Simulation summary

We ran r²SCAN on Zn4CO (P1, triclinic) and found that its density is 6.02 g/cm^3, its E_compound − E_competing phases is 85 meV atom⁻¹, its cohesive energy is 3.18 eV/atom and its electronic DOS g(E_F) is 0.12 per eV per atom. We ran r²SCAN on Cu5NbO4 (P4/n) (no spin) and found that its density is 5.99 g/cm^3, its cohesive energy is 4.70 eV/atom and its electronic DOS g(E_F) is 0.162 per eV per atom. When NbVMn6 (Pm-3) (no spin) is calculated with r²SCAN, the density is 8.20 g/cm^3, the cohesive energy is 3.37 eV/atom and the electronic DOS g(E_F) is 1.107 per eV per atom. When SnCaSr (Pnma, orthorhombic) is calculated with r²SCAN, the density is 3.90 g/cm^3, the E_compound − E_competing phases is -36 meV atom⁻¹ and the cohesive energy is 3.18 eV/atom. We ran r²SCAN on MnMo2TaC2 (Pc, monoclinic) and found that its density is 10.11 g/cm^3, its cohesive energy is 6.49 eV/atom and its electronic DOS g(E_F) is 0.427 per eV per atom. When ZrSr2Se4 (P63/mmc, hexagonal) is calculated with r²SCAN, the density is 4.46 g/cm^3, the E_compound − E_competing phases is 195 meV atom⁻¹ and the cohesive energy is 4.61 eV/atom. When RuTa (P2/m, monoclinic) is calculated with r²SCAN, the density is 14.83 g/cm^3, the E_compound − E_competing phases is -33 meV atom⁻¹, the cohesive energy is 7.55 eV/atom and the electronic DOS g(E_F) is 0.25 per eV per atom. In the lab, RuTa (L1_0, P4/mmm) shows a density of 14.83 g/cm³. We ran r²SCAN on Pd3Ni3Si2B (P-62m, hexagonal) and found that its density is 8.91 g/cm^3, its E_compound − E_competing phases is 94 meV atom⁻¹, its cohesive energy is 5.09 eV/atom and its electronic DOS g(E_F) is 0.41 per eV per atom. When V4LaBaAs4 (P4/mmm, tetragonal) is calculated with r²SCAN, the density is 6.21 g/cm^3, the E_compound − E_competing phases is 53 meV atom⁻¹, the cohesive energy is 4.54 eV/atom and the electronic DOS g(E_F) is 0.51 per eV per atom. We ran r²SCAN on AlIr4RhSc2B2 (P4/mbm, tetragonal) and found that its density is 12.73 g/cm^3, its E_compound − E_competing phases is -4 meV atom⁻¹, its cohesive energy is 6.81 eV/atom and its electronic DOS g(E_F) is 0.15 per eV per atom. When Al6Cu5LiTe12 (C2, monoclinic) is calculated with r²SCAN, the density is 5.05 g/cm^3, the E_compound − E_competing phases is 35 meV atom⁻¹ and the cohesive energy is 3.37 eV/atom. We ran r2SCAN+U on Ni2GaO4 (Fd-3m) and found that its density is 6.00 g/cm^3 and its electronic DOS g(E_F) is 0.385 per eV per atom.